First-principles data

crystal  system  theory  remark  result
Ge(100)-2×1 with the dangling bond of every dimer atom saturated by one H  etch step (*Ge)GeF3 + HF(g) + H2O(g) → *GeH + GeF4(g) + H2O(g) (HF breaking the last Ge-Ge back bond, with H2O as the proton's relay; once the site has reacted with 2 HF), 1.28 nm² cell  r2SCAN+rVV10  may include the relief of strain in an etched pit  d(Ge–H) of the new bond in the product 1.54 angstrom
rutile TiO2 with 2 Sc for Ti and 1 O vacancy in 8 formula units  lowest arrangement found, (110) film at -2% biaxial strain, space group Imm2, the ideal rutile cell's axes a ≤ b, single domain at 0 K and fixed strain  DFT-PBEsol  the same calculation in r2SCAN+rVV10 missed its lab check; for one orientation of the dopants; undoped rutile TiO2 comes out much too soft  minimum eigenvalue of the total (electronic + ionic) dielectric tensor 17.8; second-largest eigenvalue of the total (electronic + ionic) dielectric tensor 33.2; largest eigenvalue of the static dielectric tensor 35.0
gas-phase dissociative electron attachment e⁻ + AlH(nBu) → Al(nBu) + H⁻  -  PBE0-D3(BJ)//ωB97X-D3(BJ)  not checked against measurements  0 K thermochemical threshold energy 1.51 eV
C in place of one Pd atom 1.9 Å below the Pd(100) surface  C relaxes off the site  BEEF-vdW on rescaled rev-vdW-DF2 geometries  the same calculation in rev-vdW-DF2 missed its lab check on pure metals; metastable, as a structure with a displaced host atom lies lower  substitution energy E_subst with CH4 gas minus 2 H2 as the C source and solid Pd as the Pd sink 2.28 eV; energy change on moving the impurity to this site from an equivalent site 3.9 Å below the surface -0.18 eV